DFT results

AlInN4Sn3 [P3m1]; r2SCAN+rVV10; volume 18.5 Å³/atom
Hf2Si [Fddd], (012) face; r²SCAN; work function 3.80 eV